## low-density a-InGaZnO4 model with ρ = 5.53 g·cm⁻³, O atom (bonded to 1 In and 2 Ga; 2.75 Å from the defect) at an O vacancy (charge +2; the missing O was bonded to 3 In and 1 Ga; nearest metals Ga at 2.1 Å, In at 2.3 Å, In at 2.6 Å, In at 2.6 Å and Ga at 3.3 Å)
r2SCAN results
remark: such values missed their lab check; a learned potential made the glass; includes a lasting rearrangement of the glass
¹⁷O quadrupolar coupling constant C_Q: 5.53 MHz
electric field gradient asymmetry parameter: 0.47

## amorphous phase of In-Ga-Zn-O with 1:2:1 cation stoichiometry, O atom (bonded to 3 Ga; 2.32 Å from the defect) at interstitial H (charge -1; as a hydroxyl; nearest metals In at 2.6 Å, Ga at 2.6 Å, In at 2.6 Å, Ga at 2.9 Å and Ga at 3.3 Å)
HSE06 on r2SCAN geometries results
remark: such values missed their lab check; a learned potential made the glass; metals trap two of the electrons, and in HSE06 such forms are almost never as stable as charge +1; includes a lasting rearrangement of the glass
¹⁷O quadrupolar coupling constant C_Q: 6.15 MHz